Simulation summary

Crystal	Symmetry	Case	Theory	Remark	Formation energy per atom [eV/atom]
CoNi3	P4/nmm	-	r2SCAN meta-GGA	-	-0.01
Hf2TaZrS8	P3m1	-	vdW-DF2	-	-1.61
Rb2MgZnF6	Fm-3m	-	r2SCAN meta-GGA	-	-3.20
Zr4Ir2Co	R-3m	-	r2SCAN meta-GGA	-	-0.69
La4PbAsTe2	P2/m	-	mBEEF	doubtful: it includes the strain energy of another functional's geometry	-1.54
TiSe3	Cmcm	-	r2SCAN+rVV10	doubtful: it includes the strain energy of another functional's geometry	-0.96
Zr2Au4Ga3	C2/m	-	DFT (PBEsol)	doubtful: it relaxed to a cell whose proportions differ from the given one's by over 8%	-0.45
Mn2Ge	P63/mmc	spins ferromagnetic	DFT-LDA	doubtful: it includes the strain energy of another functional's geometry	-0.01
Cr2TiW2N5	P-6m2	P-6m2 order with 10% unlike pairs	r2SCAN meta-GGA	doubtful: it includes the strain energy of another functional's geometry	-0.67
Y2BiO2	I4/mmm	-	rMS-RPBEl	-	-2.65
KH2PO3Se	Cm	-	WC	-	-1.49
HfV2Te4	Cm	-	DFT (PBEsol)	-	-0.48
VGeO4	I-4	-	DFT-LDA	-	-2.16
Ce2Co2SiGeH2	P4mm	-	RPA@r2SCAN	doubtful: it includes the strain energy of another functional's geometry	-0.60
Au3AsSeS2	Cm	-	r2SCAN meta-GGA	doubtful: it includes the strain energy of another functional's geometry	-0.03
Fe3Zn	Immm	-	DFT-LDA	doubtful: it includes the strain energy of another functional's geometry	0.07
ThCr2Ge2	I4/mmm	-	MACE-MPA-0 (machine-learned potential)	-	-0.29
GeTi4S7Se3	P3m1	-	r2SCAN+rVV10	-	-1.26
LaAuCdAs2	P3m1	-	DFT-LDA	-	-0.70
Hf3Zr3PtSb2	P-62m	-	r2SCAN meta-GGA	-	-0.80
FeAuAs4	P2/m	-	optB88-vdW	doubtful: it includes the strain energy of another functional's geometry	0.06
Al6P3AsSb2	P3m1	-	HSE06 hybrid DFT	-	-0.49
Ti3Rh2Cu	P-3m1	-	MACE-MPA-0 (machine-learned potential)	-	-0.54
LaGdO3	P2/c	-	DFT (PBEsol)	-	-3.49